Computed values

* tetragonal Rh₂FeSb in No. 139: DFT-PBEsol energy of formation -0.21 eV/atom
* tetragonal ordered HgSn₀.₅Si₀.₅As₂ in No. 82: DFT (LDA) (remark: without LO-TO splitting) top optical phonon 363 cm-1